Computed values

According to PBEsol, BaLi2GeS4 [#121] has a directional harmonic mean hole mass ⟨1/m_h*⟩⁻¹ of 0.881 m₀, a G_VRH of 22.34 GPa, a modulus of elasticity (Hill average) of 57.21 GPa, an isotropic Poisson ratio (VRH) of 0.281 and a speed of sound (longitudinal, polycrystalline) of 4.674 km/s.

At the PBEsol level, Ag12In3Bi [#229] shows an electronic density of states near the Fermi level (within about 0.4 eV) of 0.299 states/eV per atom.

At the PET-OMat-S (machine-learned potential) level, Mg6TeSe5 [C2/m] (remark: without LO-TO splitting) shows a highest optical phonon frequency at Γ of 318 cm-1.

At the HSE03 level, CuCd2ScTe4 [I-42m] shows a calculated VBM–CBM gap of 1.88 eV.

At the HSE06 level, Li2BeSiTe4 [P1] shows a calculated VBM–CBM gap of 1.20 eV.

At the PBEsol level, Nb2N (diniobium nitride) [#141] shows a reflectivity at 589 nm of 57.26 %, a refractive index at 589 nm of 4.041, a k (589 nm) of 3.522, a refractive index at 193 nm of 1.584 and a k (193 nm) of 2.608.

According to PET-OMAD-S (machine-learned potential), InAl5P2As4 [#156] (P = 0.5 GPa) has a V/N of 22.7 Å³/atom.

According to MS-B86bl, Ca3SiO [#74] (+2% uniaxial deformation along [100]) has a strain energy of 3.076 meV per atom and a σ_uniaxial (tensile > 0) of 2.288 GPa.